Within PBE0-D3(BJ)//ωB97X-D3(BJ), the metathesis reaction Mo(CH3)3F3 + Al(CH3)3 → Mo(CH3)4F2 + Al(CH3)2F in the gas phase (remark: not checked against measurements) is found to have an enthalpy of the singlet transition state for step 2 of 2 relative to the separated reactants at 298 K of -72.9 kJ/mol.

Within r2SCAN-D4//ωB97X-D3(BJ), the insertion channel of the gas-phase SiHCl + HfF4 reaction leading to Hf(SiHClF)F3 (remark: the same calculation in ωB97M-V missed its lab check on activation energies) is found to have an enthalpy of the singlet transition state for step 2 of 2 relative to the separated reactants at 298 K of -94.6 kJ/mol.

the gas-phase protolysis Ti(CH3)2Cp2 + HI → Ti(CH3)2CpI + CpH was studied in ωB97M-V//ωB97X-D3(BJ) (remark: this method missed its lab check on activation energies), where its enthalpy of the singlet transition state for step 1 of 2 relative to the separated reactants at 298 K equals 100.7 kJ/mol.

Within CCSD(T)//ωB97X-D3(BJ), the insertion channel of the gas-phase GeH2 + WF6 reaction leading to W(GeH2F)F5 (remark: the same calculation in ωB97M-V missed its lab check on activation energies; its basis overbinds saddles with such heavy atoms, so the barrier is probably too low) is found to have an enthalpy of the singlet transition state for step 1 of 2 relative to the separated reactants at 298 K of 19.6 kJ/mol.

the gas-phase ligand exchange Ir(acac)3 + BH3 → IrH(acac)2 + BH2OC(CH3)(CHC(CH3)(O)) (acac: acetylacetonate) was studied in r2SCAN-D4//ωB97X-D3(BJ) (remark: not checked against measurements), where its enthalpy of the singlet transition state for step 1 of 2 relative to the separated reactants at 298 K equals 14.4 kJ/mol.

Within r2SCAN-D4//ωB97X-D3(BJ), the gas-phase reaction MoH2Cp2 + Si(CH3)(OSiH3)3 → MoH2(CH3)Cp + Si(OSiH3)3(cyclo[CHCHCHCHCH]) (second reactant: a molecular model of a methyl; surface modeled: a low-k organosilicate) (remark: not checked against measurements) is found to have an enthalpy of the singlet transition state for step 1 of 2 relative to the separated reactants at 298 K of 316.2 kJ/mol.

the gas-phase ligand exchange Ni(acac)2 + SiH3N(CH3)2 → Ni(N(CH3)2)(acac) + SiH3OC(CH3)(CHC(CH3)(O)) (acac: acetylacetonate) was studied in r2SCAN-D4//ωB97X-D3(BJ) (remark: not checked against measurements; a ground state's spin is unsure; a far lower saddle may exist), where its relative enthalpy of the triplet transition state for step 1 of 2 at 298 K (separated reactants = 0) equals 45.5 kJ/mol.

Within r2SCAN-D4//ωB97X-D3(BJ), the metathesis reaction TaI5 + TiCl4 → TaClI4 + TiCl3I in the gas phase (remark: not checked against measurements) is found to have an enthalpy of the singlet transition state for step 1 of 2 relative to the separated reactants at 298 K of -9.7 kJ/mol.

Ru(CH2CHCH2)2 + CH4 → RuH(CH2CHCH2)2(CH3) (gas phase, oxidative addition) was studied in CCSD(T)//ωB97X-D3(BJ) (remark: the same calculation in ωB97M-V missed its lab check on activation energies; its basis overbinds saddles with such heavy atoms, so the barrier is probably too low), where its enthalpy of the singlet transition state for step 2 of 2 relative to the separated reactants at 298 K equals 10.7 kJ/mol.

the gas-phase ligand exchange Ni(CH2CHCH2)2 + SiH3N(CH3)2 → Ni(CH2CHCH2)(N(CH3)2) + SiH3CH2CHCH2 was studied in r2SCAN-D4//ωB97X-D3(BJ) (ωB97X-V for some structures) (remark: not checked against measurements), where its enthalpy of the singlet transition state for step 2 of 2 relative to the separated reactants at 298 K equals 93.2 kJ/mol.

Within ωB97M-V//ωB97X-D3(BJ), the gas-phase reaction Ru(C2H5)Cp(CO)2 + Si(NH2)4 → Ru(C2H5)(NH2)(CO)2 + Si(NH2)3(cyclo[CHCHCHCHCH]) (second reactant: a molecular model of an amino group; surface modeled: silicon nitride) (remark: not checked against measurements; another of the model's groups binds in the highest saddle, which may lie too low) is found to have an enthalpy of the singlet transition state for step 1 of 2 relative to the separated reactants at 298 K of 112.0 kJ/mol.

Within r2SCAN-D4//ωB97X-D3(BJ), the gas-phase ligand exchange CoCl2 + Al(N(CH3)2)3 → Co(N(CH3)2)Cl + Al(N(CH3)2)2Cl (remark: not checked against measurements; the saddle lies below the separated products; part of the path wasn't followed, so the barrier may be higher) is found to have a transition-state enthalpy at 298 K (relative to the separated reactants, quartet path) of -110.8 kJ/mol.